electron-impact fragmentation of IrCl₂Br gas into the cation IrClBr⁺ and the atomic anion Cl⁻ by PBE0-D3(BJ)//ωB97X-D3(BJ) (remark: not checked against measurements; a ground state's spin is unsure) → thermochemical threshold energy at 0 K 8.70 eV
gas-phase dissociative ionization e⁻ + GaMePh → GaPh + CH3⁺ + 2 e⁻ by r²SCAN-D4//ωB97X-D3(BJ) (remark: not checked against measurements) → thermochemical threshold energy at 0 K 11.58 eV
reaction YCl₃(OH₂)(g) + e⁻ → YCl₂(OH₂)⁻(g, weakly bound fragment complex) + Cl(g) by r²SCAN-D4//ωB97X-D3(BJ) (remark: not checked against measurements) → thermochemical threshold energy at 0 K 4.99 eV
electron-induced dipolar dissociation (DD) of an isolated GaCl molecule into Ga⁺ and Cl⁻ by r²SCAN-D4//ωB97X-D3(BJ) (remark: not checked against measurements) → thermochemical threshold energy at 0 K 7.39 eV